DFT results

When 1L-PtS₂/1L-PtTe₂ is calculated with r2SCAN+rVV10 with HSE06 band edges, the electron barrier from PtTe₂ into PtS₂ is -0.190 eV.